HISS run on orthorhombic cobalt phosphosulphide(010) (Pmn2₁, #31), 17.5 Å thick (remark: doubtful) finished: workfunction = 5.38 eV
r2SCAN meta-GGA run on monoclinic MnFe₂Ni₃ (C2/m, #12) finished: mean atomic volume = 11.7 Å^3/atom
HSE03 run on tetragonal PtNi₄Cu₄(100) (I4/mmm, #139), 7.6 Å thick finished: mean density of states in a window of roughly ±0.2 eV centred on E_F = 0.286 states/eV per atom, DOS spin polarization near E_F = -5.37 %, largest atomic spin magnetic moment = 1.038 μB
HSE06 hybrid DFT run on C15 TiCo2 (Fd-3m), Y substituting for Ti, 1 in 8 finished: mean density of states in a window of roughly ±0.4 eV centred on E_F = 0.872 states/eV per atom
HSE06 hybrid DFT run on monoclinic ordered ZnS₀.₇₅Te₀.₂₅ (Cm, #8), arsenic incorporated on the sulfur sublattice (site 5 of 6), 1 of 12 replaced (remark: doubtful: it includes the strain energy of another functional's geometry) finished: energy of substitution = 2.21 eV
EAM (force field) run on Ti8Ta4Co3Ni (I4/mmm) finished: bulk modulus K = 125 GPa
DFT (PBEsol) run on cubic EuPt₂ (Fd3̄m, #227), cobalt incorporated on the platinum sublattice, 1 of 16 replaced (remark: doubtful) finished: energy of substitution = 1.37 eV
r2SCAN meta-GGA run on tetragonal Rh₂PdSn (I4/mmm, #139) finished: formation energy per atom = -0.29 eV per atom